{"compound": "monoclinic HfO2", "system": "interstitial H atom adjacent to an interstitial N atom", "method": "HSE06 hybrid DFT", "remark": "H_i–N_i can rearrange into a lower defect", "spin magnetic moment in the +4 charge state [μ_B]": 0, "spin magnetic moment in the +3 charge state [μ_B]": 1, "spin magnetic moment in the +2 charge state [μ_B]": 0, "spin magnetic moment in the 0 charge state [μ_B]": 0}
{"compound": "Ga1 N1", "system": "Mg replacing Ga adjacent to an interstitial Be atom", "method": "HSE06 hybrid DFT", "spin magnetic moment in the +1 charge state [μ_B]": 0}
{"compound": "corundum (Al2O3)", "system": "Hf replacing Al", "method": "HSE06 hybrid DFT", "remark": "some electrons of Hf_Al(-2) may be the host's own", "spin magnetic moment in the -2 charge state [μ_B]": 1}
{"compound": "α-quartz SiO2", "system": "interstitial O adjacent to interstitial O", "method": "HSE06 hybrid DFT", "spin magnetic moment in the +1 charge state [μ_B]": 1, "spin magnetic moment in the 0 charge state [μ_B]": 2, "spin magnetic moment in the -1 charge state [μ_B]": 1, "spin magnetic moment in the -2 charge state [μ_B]": 0}
{"compound": "Si", "system": "substitutional Ag atom adjacent to an interstitial H atom", "method": "HSE06 hybrid DFT", "spin magnetic moment in the +1 charge state [μ_B]": 1, "spin magnetic moment in the -1 charge state [μ_B]": 1}